HSE06-D3(BJ)//r²SCAN+rVV10 gives MoCl5 adsorbed on a full inhibitor layer of acetic acid (bound by AcOH + OH* → C2H3O2* + H2O; 6.7 per nm²) on a-HfO$_{2}$ with a surface OH coverage of 6.7 per nm² (1.19 nm² supercell) (remark: not checked against measurements; one patch of a glass that a learned potential made) a molecular ΔE$_{ads}$ (negative for binding) of -1.41 eV.
rev-vdW-DF2 gives an adlayer of SiF on Mo(110) (1.12 nm² cell) an E$_{f}$/adsorbate (mean) at 13.4 per nm², gas references HF, SiH$_{4}$ and H$_{2}$ of -2.09 eV.